DFT results

| Crystal | Case | Theory | Remark | Result |
|---|---|---|---|---|
| amorphous In-Ga-Zn oxide (In:Ga:Zn = 4:1:1) | In atom (neighbours O at 2.11, 2.15, 2.25, 2.30 and 2.55 Å; H at 1.80 Å; nearest metal In at 3.15 Å; 1.8 Å from the defect) at an O vacancy holding one H (charge -1; as H on metal; the missing O was bonded to 4 In; nearest metals In at 1.9 Å, In at 1.9 Å, In at 2.2 Å, In at 2.7 Å and In at 3.9 Å) | HSE06 ΔSCF on r2SCAN geometries | not checked against measurements; a learned potential made the glass; it may ionize in a larger cell; metals trap two of the electrons, and in HSE06 such forms are almost never as stable as charge +1; without the cell's charged background, about 0.2 eV higher per unit of positive charge | In 3d core-level shift (CLS) from the mean In binding energy in the pristine film -0.11 eV |
| amorphous In-Ga-Zn oxide (In:Ga:Zn = 2:3:1) | In atom (neighbours O at 2.06, 2.07, 2.09 and 2.09 Å; H at 1.86 Å; nearest metal Ga at 3.21 Å; 1.86 Å from the defect) at interstitial H (charge -1; as H on metal; nearest metals In at 1.9 Å, In at 2.0 Å, Ga at 2.7 Å, In at 3.1 Å and Zn at 3.2 Å) | HSE06 ΔSCF on r2SCAN geometries | not checked against measurements; a learned potential made the glass; usually not the lowest form at this charge; includes a lasting rearrangement of the glass; without the cell's charged background, about 0.2 eV higher per unit of positive charge | In 3d core-level shift (CLS) from the mean In binding energy in the pristine film -0.40 eV |
| amorphous InGaZnO_x (In/Ga/Zn molar ratio 10/1/1) | In atom (with a share of the trapped electrons; neighbours O at 2.08, 2.15, 2.16 and 2.20 Å; nearest metal In at 2.96 Å; 2.75 Å from the defect) at an O vacancy (charge 0; the missing O was bonded to 3 In; nearest metals In at 2.1 Å, In at 2.2 Å, In at 2.8 Å, In at 3.6 Å and In at 3.6 Å) | r2SCAN ΔSCF | not checked against measurements; a learned potential made the glass; it may ionize in a larger cell; includes a lasting rearrangement of the glass | In 3d core-level shift (CLS) from the mean In binding energy in the pristine film -0.35 eV |
| amorphous Al2O3 on amorphous In3GaZn2O8 | In atom (bonded to 4 O at 2.06 to 2.35 Å and 1 C at 2.17 Å; bonded to the added C; 0.8 Å into the amorphous In3GaZn2O8 from the interface) at C on O's site with added H (charge +5; 0.7 Å into the amorphous In3GaZn2O8 from the interface) in a stack | r2SCAN ΔSCF on HSE06 geometries | atoms' shifts narrowly missed their lab check; one small model of the interface; includes a wider rearrangement of the stack; an unsure alignment; atoms move off their sites | ΔBE (In 3d, same atom, with defect minus without) 0.45 eV |
| amorphous InGaZnO_x (In/Ga/Zn molar ratio 3/2/1) | metal atom (of those within 4 Å) whose 1s level changes most at an O vacancy (charge +2) | LAK ΔSCF on r2SCAN geometries | not checked against measurements; a learned potential made the glass; without the cell's charged background, about 0.2 eV higher per unit of positive charge; some sites aren't minima in HSE06; some sites include a lasting rearrangement of the glass | In 3d XPS binding-energy shift from the element's average in the defect-free film (mean over 18 In-occupied sites) 0.44 eV; ΔEB(In 3d) relative to the In average in the defect-free film (minimum of 18 In sites) 0.16 eV; shift in In 3d core-electron binding energy (ΔCEBE) from the In average of the film without defects, maximum of 18 indium sites 0.79 eV |
| a-In2O3 | In atom (with a share of the trapped electrons; neighbours O at 2.14, 2.22, 2.22 and 2.29 Å; nearest metal In at 3.04 Å; 1.91 Å from the defect) at an O vacancy (charge 0; the missing O was bonded to 4 In; nearest metals In at 1.9 Å, In at 2.0 Å, In at 2.4 Å, In at 2.5 Å and In at 3.6 Å) | LAK ΔSCF on r2SCAN geometries | not checked against measurements; a learned potential made the glass; it may ionize in a larger cell | In 3d core-level shift (CLS) from the mean In binding energy in the pristine film -0.33 eV |
| amorphous InGaZnO4 with a low mass density of 4.75 g cm⁻³ | In atom (with a share of the trapped electrons; neighbours O at 2.14, 2.22 and 2.27 Å; nearest metal Ga at 3.00 Å; 1.71 Å from the defect) at an O vacancy holding one H (charge -1; as H on metal; the missing O was bonded to 2 In, 1 Ga and 1 Zn; nearest metals In at 1.7 Å, Ga at 2.0 Å, In at 2.4 Å, Zn at 2.7 Å and Zn at 3.4 Å) | r2SCAN ΔSCF | not checked against measurements; a learned potential made the glass; it may ionize in a larger cell; metals trap two of the electrons, and in HSE06 such forms are almost never as stable as charge +1; without the cell's charged background, about 0.2 eV higher per unit of positive charge | In 3d core-level shift (CLS) from the mean In binding energy in the pristine film -0.46 eV |
| amorphous In-Ga-Zn oxide (In:Ga:Zn = 5:1:6) | In atom (neighbours O at 2.11, 2.11, 2.12, 2.18 and 2.18 Å; nearest metal Zn at 3.02 Å; 2.19 Å from the defect) at an O vacancy (charge +2; the missing O was bonded to 2 In and 2 Zn; nearest metals Zn at 2.1 Å, In at 2.2 Å, In at 2.3 Å, Zn at 2.4 Å and Zn at 3.2 Å) | HSE06 ΔSCF on r2SCAN geometries | not checked against measurements; a learned potential made the glass; without the cell's charged background, about 0.2 eV higher per unit of positive charge | In 3d core-level shift (CLS) from the mean In binding energy in the pristine film 0.11 eV |